formula & space group & case & method & vacuum work function [eV] \\
\hline
orthorhombic Zr-Ga compound ZrGa2 & Cmmm, No. 65 & (0 0 1) surface plane, 3 Ga termination above Zr2Ga & DFT-r2SCAN & 4.1 \\
Y3Mg3IrPdCu & P-6 & (11-20) surface, ending in 2 Mg over IrPdCu & DFT-r2SCAN & 3.4 \\
tetragonal lanthanum tin oxide LaSnO & P4/nmm, No. 129 & (0 0 1) surface plane, La termination above 2 O & DFT-r2SCAN & 3.5 \\
ScFe6Ge4 & R-3m & (10-11) surface, ending in half a plane of Sc over FeGe & DFT-r2SCAN & 3.9 \\
monoclinic Cu2BS3 & Cc, No. 9 & (1 1 0) surface plane, half a plane of CuS termination above CuS and S & DFT-r2SCAN & 5.3 \\
hexagonal Y-Ni-Pt-Zn compound Y3NiPt2Zn3 & P-62m, No. 189 & (10-10) surface plane, half a plane of Zn termination above Pt & DFT-r2SCAN & 3.8 \\
tetragonal niobium phosphide Nb3P & P42/n, No. 86 & (1 1 0) surface plane, Nb termination above Nb and Nb & DFT-r2SCAN & 3.4 \\
B2 ZnY & Pm-3m, No. 221 & (1 1 1) surface plane, Zn termination above Y & DFT-r2SCAN & 3.7 \\
triclinic calcium titanium oxide Ca4Ti4O11 & P1, No. 1 & (1 0 0) surface plane, O termination above O and Ca2Ti2 & DFT-r2SCAN & 2.8 \\
orthorhombic Ca-Mg-Rh compound CaMg2Rh & Pnma, No. 62 & (1 0 0) surface plane, 2 Mg termination above Rh & DFT-r2SCAN & 3.5 \\
tetragonal barium cobalt rhodium germanide BaCoRhGe2 & I-4m2, No. 119 & (1 0 1) surface plane, Ge termination above Rh & DFT-r2SCAN & 4.2 \\
tetragonal yttrium nickel platinum germanide Y2NiPt3Ge4 & P-4m2, No. 115 & (0 0 1) surface plane, Pt termination above 2 Ge & DFT-r2SCAN & 4.8 \\
tetragonal plutonium rhodium silicide PuRh2Si2 & I4/mmm, No. 139 & (0 0 1) surface plane, Pu termination above Si & DFT-r2SCAN & 2.7 \\
orthorhombic V-Zn-Al compound V6ZnAl5 & Immm, No. 71 & (0 1 1) surface plane, Zn termination above V & DFT-r2SCAN & 4.2 \\
tetragonal calcium iridium silicide CaIr2Si2 & I4/mmm, No. 139 & (0 0 1) surface plane, Ca termination above Si & DFT-r2SCAN & 2.5 \\
Ti3Ni4P4 & Pm & (10-1) surface, ending in P over Ti & DFT-r2SCAN & 4.5 \\